First-principles data

Q: What does PBE give for the (11-20) surface of AlBAs2 in R3m (5.5 Å film)?
A: The E_vac − E_CBM is 3.8 eV.

Q: What does PBE+D3(BJ) give for a two-dimensional structure of Ga1 In1 Se2 in P3m1 (2L)?
A: The E_vac − E_CBM is 4.6 eV.

Q: What does HSE06 give for a two-dimensional structure of copper indium telluride in P-4m2 (5L)?
A: The E_vac − E_CBM is 3.9 eV.

Q: What does r2SCAN give for the (010) titanium orthosilicate surface in Cmmm (d_slab = 12.6 Å)?
A: The E_vac − E_CBM is 6.5 eV.

Task: estimate the PBEsol result for the (110) surface of orthorhombic tridymite (SiO2) in C2221 (13.1 Å film).
Answer: E_vac − E_CBM 4.8 eV
In the lab, SiO2 (amorphous) shows an electron affinity of 0.9 eV (300 K, approximate).

Q: What does PBEsol give for the (001) monoclinic hafnium oxide surface in P2_1/c (d_slab = 5.2 Å)?
A: The E_vac − E_CBM is 2.9 eV.
Measurements on HfO2 (phase not stated) find an electron affinity of 2.7 eV.

Task: estimate the HSE06 result for a sheet of SnSSe (remark: doubtful).
Answer: E_vac − E_CBM 5.1 eV

Q: What does r2SCAN give for the (11-20) Cl2 Li5 N1 surface in R-3m (d_slab = 9.0 Å)?
A: The E_vac − E_CBM is 1.5 eV.

Task: estimate the HSEsol result for a sheet of BiSbS3.
Answer: E_vac − E_CBM 5.1 eV

Task: estimate the PBE+D3 result for the (100) Cd2 S2 Se1 Zn1 surface in I-4m2 (d_slab = 8.1 Å).
Answer: E_vac − E_CBM 4.1 eV

Q: What does rVV10 give for a two-dimensional structure of beta-magnesium chloride (3L)?
A: The E_vac − E_CBM is 2.8 eV.

Q: What does PBE+D3 give for the (010) cadmium stannate surface in Pbam (d_slab = 5.1 Å)?
A: The E_vac − E_CBM is 4.7 eV.